Computed values

Compound  Symmetry  System  Functional  Remark  Result
Sn3GeO8  C2/m  +4.5% biaxial strain in the (010) plane  HSE06@PBE  -  theoretical smallest direct gap 2.363 eV
GaIn3Se3S  #156  (0001) plane strained biaxially by +2%  PET-MAD-S 1.6+D3(BJ) (machine-learned potential)  -  energy relative to the unstrained cell 6.115 meV/atom; mean in-plane stress, positive in tension 1.728 GPa
HfSiO4  P-4m2  -  HSE06@PBE  -  theoretical smallest direct gap 4.095 eV
PtSSe  -  nanosheet, under an in-plane biaxial strain of +2.4%  HSE06@PBE  -  theoretical smallest direct gap 2.114 eV
ZnHg2MgTe4  #25  -  PBEsol  without LO-TO splitting  highest zone-center phonon 270 cm-1
ordered CsCl0.5Br0.5  #123  lattice fixed to that of Tl2ClBr  HSE06@PBE  -  theoretical smallest direct gap 5.830 eV
CoPtCsF6  #74  -  r2SCAN  -  largest spin moment on one atom 2.770 μB
GaAlP2  P-4m2  +2.4% biaxial strain in the (110) plane  PBEsol  -  static dielectric constant 12